Q: What does RPBE//rev-vdW-DF2 give for MoP(PF3)4* → Mo(PF3)4* + P* on the Mo/N-terminated β-Mo2N(001) surface (remark: a pose with a barely broken bond is lower; only an estimate, as no saddle converged)?
A: The activation barrier relative to the adsorbed reactant is 0.21 eV.

Q: What does r2SCAN+rVV10//rev-vdW-DF2 give for the reaction Hf(CH3O)(MeCp)2N* → Hf(MeCp)2N* + CH3O* on Hf/N-terminated HfN(100) (remark: this method puts whole depositions too far uphill; an adsorbate's ring lies on the surface, and has nearly left its metal)?
A: The reaction energy E_rxn, non-interacting separate adsorbates is 0.05 eV.

Task: estimate the r2SCAN+rVV10 result for the reaction Ge-O + CH3OH → Ge-OCH3 + H-O of one molecule with one Ge-O bond in non-crystalline GeO2 (at one 1.76 Å bond picked as typical, with the attacked Ge bonded to 4 O, and the leaving O to 2 Ge at an angle of 126° to the bond, with the molecule beside it, before it reacts) (remark: a learned potential made the glass).
Answer: Ge···O separation of the attacked centre and the leaving atom 1.78 Å, distance between the attacked Ge and the O of the molecule 2.16 Å, interatomic distance between the reacting molecule's O and the migrating H 0.98 Å and distance between the leaving-group oxygen and the transferring hydrogen 2.93 Å

Q: What does LDA give for ZrO2:Nd (Pca2₁, 6.25% cation-site substitution, 1.56% of O sites vacant for charge balance) ((001) film at -2% biaxial strain, one quasi-random Zr30Nd2O63 cell, single domain, axis 1 the long one and 3 along the polarization as counted from fluorite) (remark: not checked against measurements)?
A: The elastic stiffness C11 is 418 GPa, the elastic stiffness C22 is 368 GPa, the elastic stiffness C33 is 391 GPa, the elastic stiffness C23 is 142 GPa, the elastic stiffness C13 is 149 GPa and the elastic stiffness C12 is 195 GPa.

Q: What does PBEsol on HSE06 geometries give for a pair made of an interstitial Cr atom and substitutional Zn in diamond cubic Si [Fd-3m] (charge 0, spin 2, about Cs symmetry, nucleus: Cr with 1 Zn at 2.45 Å and 9 Si at 2.54 to 2.84 Å, part of the defect and with the most spin)?
A: The Voronoi atomic spin population ρ is 2.936 electrons.

Task: estimate the RPBE//r2SCAN+rVV10 result for the etch step (*Ge)2(*GeH)Ge(OH) + HBr(g) → (*Ge)2(*GeH)GeBr + H2O(g) (HBr replacing OH) on Ge(100)-(2×1), with one OH and one H on each dimer, and every OH on the same side of the row (at the Ge that starts bonded to O at 1.80, Ge at 2.44, Ge at 2.45 and Ge at 2.52 Å, whose 1.80 Å bond breaks, 1.28 nm² cell) (remark: not checked against measurements; a proton is already shared or passed in the adsorbed state).
Answer: E_ads = E(surface + reactant) − E(surface) − E(reactant) -0.25 eV

Task: estimate the r2SCAN+rVV10 result for the reaction O-H* + Ti(C5Me5)(OMe)3 → O-Ti(OMe)3* + C5Me5H (first ligand exchange) on hydroxylated (001) surface of anatase TiO2, bearing 4.7 terminal OH groups per square nanometre (1.28 nm² cell).
Answer: zero-point correction to Ea from the adsorbed state -0.11 eV, zero-point energy correction to the transition-state energy relative to the separated reactants -0.11 eV, ZPE contribution to the adsorption energy of the precursor state before reaction 0.00 eV and ΔE_ZPE of the overall reaction, from separated reactants to separated products 0.04 eV

Task: estimate the B2GP-PLYP-D3(BJ)//ωB97X-D3(BJ) result for the gas-phase dissociative ionization e⁻ + Hf(NMe2)2(NEtMe) → Hf(NMe2)(NEtMe) + NMe2⁺ (rearranged) + 2 e⁻ (remark: not checked against measurements).
Answer: reaction threshold energy from thermochemistry at 0 K 9.59 eV

Q: What does LDA give for (Zn + Ta)-doped rutile TiO2 (16-f.u. cell, Ti sites substituted with 1 Zn and 2 Ta) (lowest arrangement found, stress-free, space group Cm, the ideal rutile cell's axes a ≤ b) (remark: the same calculation in PBEsol on the r2SCAN+rVV10 structure missed its lab check; the rutile cell can't hold a distortion that may lower it)?
A: The clamped-ion permittivity ε∞,a is 6.98, the high-frequency dielectric constant along b is 6.98 and the electronic (ion-clamped) permittivity along c is 8.16.

Q: What does ωB97M-V//r2SCAN+rVV10 give for the ligand transfer F* + HCl → Cl* + HF, which hands Cl to a top Pb atom (originally bonded to 7 F) on (111)-oriented β-PbF2 surface (1.35 nm² cell) (remark: not checked against measurements; may include a rearrangement of the surface; other bonds change too)?
A: The reaction energy ΔE = E(separated products) − E(separated reactants) is -0.44 eV.

Q: What does transition-state theory on RPBE//r2SCAN+rVV10 give for the etch step (*C)3CH + HF(g) → (*C)2CHF + *CH (HF breaking the C-C back bond) on diamond(111):H at one monolayer, one H bonded to each outermost C atom (0.88 nm² cell) (remark: r2SCAN+rVV10 missed its lab check on barriers)?
A: The log10 reaction rate (s⁻¹ per free site, from gas, 1 Torr, 25 °C) is -96.2, the log10 reaction rate (s⁻¹ per free site, from gas, 1 Torr, 250 °C) is -53.7 and the log10 reaction rate (s⁻¹ per free site, from gas, 1 Torr, 600 °C) is -31.1.

Q: What does r2SCAN+rVV10 give for the band of the antisymmetric N-H stretch of weakly hydrogen-bonded NH2 bonded to Ga (4 modes per cell) at the reacting site before the step N-H* + HfCl4 → N-HfCl3* + HCl on (10-10) face of GaN whose topmost Ga atoms each carry one NH2 and whose topmost N atoms each carry one H (1.0 nm² cell)?
A: The mean length of the bonds involved in the stretch is 1.017 Å and the Cartesian IFC between the bonded atoms in the bond direction is 40.3 eV/Å².

Task: estimate the LAK on r2SCAN geometries result for an O atom (bonded to 2 Ga and 1 Zn; 3.39 Å from the defect) at an O vacancy holding two H (charge 0; as two H on metals; the missing O was bonded to 3 Ga; nearest metals Ga at 1.9 Å, Ga at 2.1 Å, Ga at 2.6 Å, Ga at 3.0 Å and Ga at 3.4 Å) in non-crystalline Ga-Zn oxide of metal composition Ga:Zn = 5:1 (remark: such values missed their lab check; a learned potential made the glass).
Answer: ¹⁷O NMR quadrupolar coupling parameter C_Q 4.08 MHz

Q: What does DD-RSH-CAM give for Cd on Y's site in rhombohedral YOF [R-3m] (remark: a charge may not be stable; the carriers may be the host's own; a further charge may be stable; this method missed its lab check)?
A: The minimum stable charge state is -5 e.

Q: What does r2SCAN+rVV10 give for the reaction O-H* + ZnCl2 → O-ZnCl* + HCl (first ligand exchange) on hydroxylated beta-Ga2O3 (010) surface with 5.8 terminal and 5.8 bridging OH groups per square nanometre (1.37 nm² cell) (remark: the saddle covers only a later part of the step)?
A: The zero-point correction to Ea from the adsorbed state is -0.14 eV.

Task: estimate the rev-vdW-DF2 result for MoF6* dissociation to MoF5* + F* on the (112) face of Si-terminated tetragonal MoSi2 carrying 6.5 CH3 per nm² (1.24 nm² cell) (remark: this method missed its lab check on clean surfaces' barriers; the layer has a lower arrangement that the search missed; the saddle has no imaginary mode on a rigid slab; the surface itself rearranges; the layer rearranges into a higher form than its reference, and a lower one may exist; may include a further rebuilding of the surface; the saddle is mainly another motion than the bond's breaking; the clean surface's value is doubtful).
Answer: ΔΔE_TS (covered − clean, each vs. gas phase) 1.80 eV

Q: What does r2SCAN + T-matrix and Boltzmann transport give for a Fe-on-Si substitution in zincblende GeSi (ordered model, charge -2, 4 unpaired electrons, no free-carrier scattering, 1e20 defects/cm³) (remark: this method missed its lab check on dopants that give free carriers; leaves out scattering by the defect's spin or reorientation; the real, disordered material conducts heat much less well)?
A: The mean phonon-defect scattering rate at 0.5 THz (mass perturbation only) is 0.0014 ns⁻¹, the mean phonon-defect scattering rate at 1 THz (mass perturbation only) is 0.025 ns⁻¹, the mean phonon-defect scattering rate at 1.5 THz (mass perturbation only) is 0.16 ns⁻¹, the mean phonon-defect scattering rate at 2 THz (mass perturbation only) is 0.75 ns⁻¹, the mean phonon-defect scattering rate at 3 THz (mass perturbation only) is 8.7 ns⁻¹ and the mean phonon-defect scattering rate at 4 THz (mass perturbation only) is 5.4 ns⁻¹.

Task: estimate the ωB97M-V/C-PCM//B3LYP-D4 result for the breaking of the Si-Ge bond in a cluster model of SiGe, SiF3-Ge(GeH3)3, on reaction with HF2⁻ in the aqueous phase (3 further explicit waters, etchant at 1 mol/L, associative path) (remark: this method missed its lab check; the vibrations don't confirm a saddle).
Answer: Gibbs energy ΔG of the Si–Ge bond-breaking transition state TS3 at 25 °C referenced to infinitely separated reactants 5.0 kJ/mol

Q: What does DD-r2SCAN give for a pair made of a Ti-on-Hf substitution and a N-on-O substitution in hafnon (HfSiO4) (in its lowest form at each charge) (remark: not checked against measurements)?
A: The V_rel (q = 0) is -4.5 Å^3.

Q: What does rev-vdW-DF2 give for CH3CH(ads) → CH2CH(ads) + H(ads) on Al/Cu-terminated η2-CuAl(001) in the b < c < a axis setting?
A: The d(C–H) at the transition state for the bond being cleaved is 1.80 Å, the TS imaginary mode frequency with a frozen slab (absolute value) is 638 cm-1, the net atomic Bader charges summed over the adsorbate in the transition state is -1.49 e and the zero-point energy contribution to the forward activation barrier is -0.16 eV.

Task: estimate the rev-vdW-DF2 result for the band of the skeletal bend at CH bonded to two C and Hf (mixed with the bend of CH bonded to two C and Hf; the higher in wavenumber of 2 such; 3 modes per cell) at the reacting site after the step O-Hf(C5H5)2Cl* + H2O → O-Hf(C5H5)2(OH)* + HCl (earlier: HfCp2Cl2 binds at O-H and loses Cl as HCl) on (101)-oriented alpha-cristobalite SiO2 with 4.9 Q3 Si-OH surface sites per nm² (1.6 nm² cell) (remark: such values missed their lab check in r2SCAN+rVV10; the product may have lower forms).
Answer: intensity-weighted centroid of the harmonic frequencies 835 cm-1

Task: estimate the harmonic transition-state theory on rev-vdW-DF2 result for the reaction CH3CCHC* → CH2CCHC* + H* on Sc/Si-terminated ScSi(010) (axes c < a < b) (remark: this method missed its lab check on barriers).
Answer: log10 of the forward rate constant in s⁻¹ at 200 °C 1.8, log10 of the forward rate constant in s⁻¹ at 300 °C 3.7, log10 of the forward rate constant in s⁻¹ at 400 °C 5.0 and log10 of the site-normalized backward rate constant in s⁻¹ at unit coverages, 300 °C 6.4

Q: What does HSE06 give for polar orthorhombic (Pca21) Hf0.5Zr0.5O2 with Ga on 3.12% of the cation sites, Sc on 3.12% of the cation sites and compensating vacancies on 1.56% of the O sites (stress-free, one quasi-random Hf15Zr15GaScO63 cell, single domain, axis 1 the long one and 3 along the polarization as counted from fluorite) (remark: not checked against measurements)?
A: The elastic stiffness C11 is 340 GPa, the elastic stiffness C22 is 400 GPa, the elastic stiffness C33 is 402 GPa, the elastic stiffness C23 is 130 GPa, the elastic stiffness C13 is 99 GPa and the elastic stiffness C12 is 131 GPa.

Task: estimate the transition-state theory on RPBE with rev-vdW-DF2's prefactor result for a single Na adatom on clean RuAl(110) (remark: the same calculation in r2SCAN+rVV10 missed its lab check on barriers; only a scale, as the barrier is under 3 kT).
Answer: single-path hopping rate in the second most favorable direction at 250 °C 1.1e+11 s⁻¹ and single-path hopping rate in the second most favorable direction at 400 °C 2.1e+11 s⁻¹

Task: estimate the HSE06 result for Ag on Si's site in β-Si3N4 [P63/m] (charge -2, spin 1/2, about Cs symmetry, nucleus: N with 3 Si at 1.72 to 1.75 Å, 4.58 Å from the atom with the most spin).
Answer: isotropic ¹⁴N hfcc 5.73 MHz, ¹⁴N anisotropic hyperfine constant b (A∥ = a + 2b) 1.58 MHz, CQ(¹⁴N) -2.24 MHz, asymmetry parameter η 0.18, Voronoi atomic spin population ρ 0.028 electrons and atomic s spin population ρs (PAW sphere) 0.002 electrons

Q: What does DD-PBE0 on HSE06 geometries give for a pair made of a P vacancy and a Mg-on-Ga substitution in cubic GaP (charge +1, spin 1/2, about C3v symmetry, nucleus: P with 3 Ga at 2.32 to 2.35 Å and 1 Mg at 2.46 Å, 4.65 Å from the atom with the most spin, mean of 3 alike) (remark: this charge is never the stable one; the isotropic part lacks core polarization)?
A: The A_iso(³¹P) is 3.14 MHz and the axial hyperfine parameter b of phosphorus-31 (with A∥ = a + 2b) is 4.36 MHz.

Q: What does PBEsol on HSE06 geometries give for Y on Zr's site in ZrSiO4 [I41/amd] (charge +1, spin 1, about C1 symmetry, nucleus: O with 1 Si at 1.60 Å, 1 Zr at 2.17 Å and 1 Y at 2.34 Å, 3.15 Å from the atom with the most spin)?
A: The ¹⁷O isotropic hyperfine coupling constant is -0.93 MHz, the electron–nuclear dipolar coupling constant T for ¹⁷O (A∥ = A_iso + 2T) is -6.69 MHz, the quadrupolar coupling constant χ of oxygen-17 is 3.31 MHz and the Voronoi atomic spin population ρ is 0.085 electrons.

Q: What does optB88-vdW//rev-vdW-DF2 give for SiH3CH3 on the Si-terminated (110) surface of Mo3Si precovered with 11.1 C/nm² (1.35 nm² cell) (remark: the layer has a lower arrangement that the search missed; may include a further rebuilding of the surface; a rough estimate, and no saddle)?
A: The energy cost of forcing the molecule through the layer, with respect to the gas is 0.13 eV.

Q: What does transition-state theory on RPBE with PBEsol's prefactor give for a single Al adatom at a close-packed step of Rh(100) (remark: the same calculation in r2SCAN+rVV10 missed its lab check on barriers; the prefactor is assumed, and may be tenfold off)?
A: The rate constant k(25 °C) per path for descent of the step by the exchange mechanism is 0.0033 s⁻¹, the rate constant k(100 °C) per path for descent of the step by the exchange mechanism is 4.0 s⁻¹, the rate constant k(250 °C) per path for descent of the step by the exchange mechanism is 13000 s⁻¹ and the rate constant k(400 °C) per path for descent of the step by the exchange mechanism is 1.2e+06 s⁻¹.

Q: What does r²SCAN give for an O atom (bonded to 2 In and 2 Zn; 3.21 Å from the defect) at interstitial H (charge +1; as a hydroxyl; nearest metals Zn at 2.5 Å, Zn at 2.5 Å, Zn at 2.5 Å, Zn at 2.6 Å and Zn at 2.8 Å) in amorphous phase of In-Ga-Zn-O with 5:1:6 cation stoichiometry (remark: not checked against measurements; a learned potential made the glass; includes a lasting rearrangement of the glass; without the cell's charged background, about 0.2 eV higher per unit of positive charge; with the core hole its sign may differ)?
A: The ΔEB(O 1s, initial state) with respect to the pristine-film O average is 0.06 eV and the O 1s BE shift (initial state only, same atom, defective minus pristine) is 0.04 eV.

Q: What does r²SCAN give for a Zn atom (neighbours O at 2.04, 2.05, 2.05 and 2.27 Å; H at 1.92 Å; nearest metal In at 3.13 Å; 1.92 Å from the defect) at interstitial H (charge -1; as H on metal; nearest metals Zn at 1.9 Å, In at 1.9 Å, In at 2.1 Å, In at 3.1 Å and In at 3.2 Å) in amorphous In-Ga-Zn oxide (In:Ga:Zn = 3:1:1) (remark: not checked against measurements; a learned potential made the glass; usually not the lowest form at this charge; includes a lasting rearrangement of the glass; without the cell's charged background, about 0.2 eV higher per unit of positive charge; with the core hole its sign may differ)?
A: The ΔEB(Zn 1s, initial state) with respect to the pristine-film Zn average is 0.41 eV and the Zn 1s BE shift (initial state only, same atom, defective minus pristine) is 0.36 eV.

Task: estimate the r2SCAN+rVV10 result for the reaction O-H* + ZrBr4 → O-ZrBr3* + HBr (first ligand exchange) on hydroxylated monoclinic ZrO2(-111), with 4.5 bridging OH per nm² (1.33 nm² cell) (remark: this method missed its lab check on barriers).
Answer: forward reaction barrier from the adsorbed state 0.79 eV, ETS − E(separated reactants) -2.33 eV, reverse activation energy from an intermediate 1.00 eV and ΔE‡_overall, largest rise from any state to a subsequent one, desorption step included 1.40 eV